First-principles data

[r2SCAN] Ag2HfCl2Br4 [C2/m]: calculated electronic band gap = 2.34 eV
[LDA] MgAl2ZrO6 [P-3m1]: calculated electronic band gap = 1.75 eV